Computed values

PBE+D3(BJ) gives Ga substituting for Sn in SnSbPS6 (space group R3) (1 in 4) (remark: doubtful) a M_tot per cell of 0.184 μB and a largest local spin magnetic moment μ_spin of 0.009 μB.